Computed values

Within DFT-PBE, Co2RuSi [Fm-3m] (on the lattice of Co2FeSi) is found to have a near-Fermi-level density of states (DOS, window half-width ≈ 0.2 eV) of 1.251 states/eV per atom, an average electron speed at the Fermi level of 2.329 10⁵ m/s, a degree of spin polarisation around EF of -53.53 %, a C11 of 226.9 GPa, a C12 of 341.8 GPa and a C44 of 84.67 GPa. BiRuO₃ [R3c, No. 161] (+2.4% [0001] uniaxial strain, lateral dimensions fixed) was studied in DFT-PBEsol, where its near-Fermi-level density of states (DOS, window half-width ≈ 0.2 eV) equals 0.669 states/eV per atom, its strain energy equals 3.564 meV per atom and its σ_uniaxial (tensile > 0) equals 4.157 GPa. CaMgGe₂Si₂ [R3m, No. 160] ([1-100] axis strained uniaxially by -4.5%) was studied in DFT-PBE, where its near-Fermi-level density of states (DOS, window half-width ≈ 0.2 eV) equals 0.240 states/eV per atom and its σ_uniaxial (tensile > 0) equals -4.228 GPa. Within RPBE, Pr [Fm-3m] is found to have a near-Fermi-level density of states (DOS, window half-width ≈ 0.2 eV) of 6.739 states/eV per atom, an average electron speed at the Fermi level of 1.235 10⁵ m/s, a degree of spin polarisation around EF of 85.05 % and a largest local spin magnetic moment μ_spin of 2.828 μB. As measured, Pr (α-dcph, P63/mmc) has an ordered moment of 0.36 μB (for Pr). Within DFT-PBE, CsCl-type TiCu is found to have a near-Fermi-level density of states (DOS, window half-width ≈ 0.2 eV) of 0.778 states/eV per atom, an average electron speed at the Fermi level of 3.088 10⁵ m/s, a degree of spin polarisation around EF of -2.83 % and a largest local spin magnetic moment μ_spin of 0.497 μB. TaPtS₂Se₂ [C2/m, No. 12] was studied in DFT (LDA), where its near-Fermi-level density of states (DOS, window half-width ≈ 0.2 eV) equals 0.532 states/eV per atom. Ti₃CN₂ [P-3m1, No. 164] (shear strain of +4.5% between the [0001] and [11-20] directions) was studied in DFT (LDA), where its near-Fermi-level density of states (DOS, window half-width ≈ 0.2 eV) equals 0.382 states/eV per atom. W₂MoTaN₄ [P3m1, No. 156] ([1-100] axis strained uniaxially by -3.6%) was studied in WC, where its near-Fermi-level density of states (DOS, window half-width ≈ 0.2 eV) equals 0.311 states/eV per atom. ScBN₂ [Pmm2, No. 25] (same cell size and shape as GaBN₂) was studied in DFT-r2SCAN, where its near-Fermi-level density of states (DOS, window half-width ≈ 0.2 eV) equals 0.110 states/eV per atom. Within DFT-r2SCAN, VMnB₂ [Amm2, No. 38] is found to have a near-Fermi-level density of states (DOS, window half-width ≈ 0.2 eV) of 0.388 states/eV per atom, an average electron speed at the Fermi level of 3.190 10⁵ m/s, a degree of spin polarisation around EF of 31.32 % and a largest local spin magnetic moment μ_spin of 2.184 μB. Within DFT-PBE, a sheet of HfZrSe₂Te₂ (remark: doubtful) is found to have a near-Fermi-level density of states (DOS, window half-width ≈ 0.2 eV) of 0.180 states/eV per atom. Within DFT-r2SCAN, Si₅Ge₂Sn₃ [Cm, No. 8] (remark: doubtful: the k-mesh, or the interpolation on it, may be too coarse) is found to have a near-Fermi-level density of states (DOS, window half-width ≈ 0.2 eV) of 0.055 states/eV per atom. hafnium silicon telluride [P4/nmm, No. 129] was studied in DFT (LDA), where its near-Fermi-level density of states (DOS, window half-width ≈ 0.2 eV) equals 0.177 states/eV per atom. Within DFT-PBEsol, MgCNi₃ [Pm-3m, No. 221] ([001] axis strained uniaxially by +1.6%) is found to have a near-Fermi-level density of states (DOS, window half-width ≈ 0.2 eV) of 0.884 states/eV per atom. HfSn [R-3m, No. 166] was studied in WC, where its near-Fermi-level density of states (DOS, window half-width ≈ 0.2 eV) equals 0.726 states/eV per atom and its total-energy difference E − E_P213 equals 111.8 meV per atom. Within DFT-PBE, rock-salt erbium monosulfide (+2.4% [001] uniaxial strain, lateral dimensions fixed) (remark: not the ground state) is found to have a near-Fermi-level density of states (DOS, window half-width ≈ 0.2 eV) of 3.663 states/eV per atom, an average electron speed at the Fermi level of 0.595 10⁵ m/s, a degree of spin polarisation around EF of -94.29 %, a largest local spin magnetic moment μ_spin of 2.295 μB, a strain energy of 6.249 meV per atom and a σ_uniaxial (tensile > 0) of 3.770 GPa.